## GeTe₂, (001)-oriented film, about 12 Å thick, with S for the outermost Te
PBEsol results
calculated lowest direct bandgap: 0.426 eV

## ScZrTiAl intermetallic [P4/nmm, no. 129], (100) surface plane, 4.2 Å film
HSE06 results
calculated band gap: 0.00 eV

## Y₃CuAl₅ intermetallic, (101̄0)-oriented film, about 12 Å thick (on the ordered crystal's own axes), with La for the outermost Y
r2SCAN results
WF: 2.82 eV

## magnesium zinc tungsten nitride (MgZn₂WN₄) [I4̄2m, no. 121]
EV93 results
calculated largest spacing between adjacent energy levels near the Fermi level: 2.492 eV
calculated energy gap between occupied and unoccupied states: 2.492 eV

## ZrCu₂Sn intermetallic [P6₃/mmc, no. 194], neutral v_{Sn} defect, 32-atom cell, from the pure elements
r2SCAN+SOC results
remark: doubtful: it includes the strain energy of another functional's geometry
defect formation enthalpy ΔHf: 2.19 eV

## ordered Mg₀.₂₅Cd₀.₇₅Te [Cm, no. 8], (010) surface plane, 9.2 Å film
r2SCAN+D3(BJ)-ATM results
remark: doubtful: it includes the strain energy of another functional's geometry
surface energy: 0.34 J/m²

## RuAl6 [Cmcm], Mg substituting for Ru, 1 in 4
SOGGA11 results
DOS within ~0.4 eV of EF: 0.377 states/eV per atom

## calcium yttrium nickel arsenide (CaYNi₂As₂) [P3̄m1, no. 164]
HSE03 results
DOS within ~0.4 eV of EF: 0.306 states/eV per atom